{"formula": "amorphous form of InGaZnO₄", "case": "O atom (neighbours Ga at 1.89 Å (which has 4 O), Zn at 1.98 Å (4 O), Zn at 2.15 Å (5 O); H at 2.23 Å; 2.23 Å from the defect) with the most spin in its sphere at interstitial H (charge 0; as H on metal; nearest metals Zn at 1.7 Å, Ga at 2.2 Å, Zn at 2.8 Å, Ga at 2.8 Å and Ga at 3.0 Å)", "xc": "HSE06 on r2SCAN geometries", "remark": "a learned potential made the glass; this form is never the stable one in HSE06", "Ns↑ − Ns↓ in the atom's PAW sphere [electrons]": 0.007, "l = 1 projected spin population in the atom's PAW augmentation sphere [electrons]": 0.239}